Compound; System; Method; Remark; Result
bixbyite indium sesquioxide; point defect H(i), charge +1, C1 symmetry, local vibrational mode: the 4th highest of 4, mostly of atoms other than the defect's H, in a phonon gap; DFT (r2SCAN); its lab check passed, but had no case like this; "harmonic wavenumber 282 cm-1; harmonic wavenumber (¹⁸O in place of ¹⁶O at an O 0.99 Å from the defect's H) 272 cm-1"
aqueous cleavage of the Si-O bond of SiF2-O in the ring SiF2O(SiH2O)4 (a cluster model of SiO2) by OH⁻; associative pathway, 3 additional explicit waters, etchant concentration 1 mol/L; ωB97M-V/C-PCM//B3LYP-D4; this method missed its lab check; "Gibbs energy barrier at 25 °C (largest rise from the reactants or any minimum reached first) 59.1 kJ/mol; log10 of the Eyring rate per bond in s⁻¹ (25 °C, 1 mol/L of etchant) 2.4"
4H-carborundum; point defect Li(C), 4H polytype, Li displaced from the quasi-cubic C site into a vacancy-interstitial-like configuration, q = -1; DFT-PBEsol; from a small supercell, whose images affect the defect strongly; "on-site force constant of Li (softest direction) 5.6 eV/Å²; on-site force constant of Li (intermediate direction) 11.4 eV/Å²; on-site force constant of Li (stiffest direction) 11.4 eV/Å²"
monoclinic P21/c HfO2 co-doped with La (6.25%) and Nb (6.25%) on the cation sublattice; epitaxially strained to the (001) plane of the polar phase at +2% biaxial strain, in its own lowest-energy orientation, single Hf28La2Nb2O64 SQS; r²SCAN+rVV10; -; "effective coordination number of La 6.6; mean bond length of La 2.349 Å; effective coordination number of Hf 6.6; mean bond length of Hf 2.125 Å; effective coordination number of Nb 6.1; mean bond length of Nb 2.031 Å"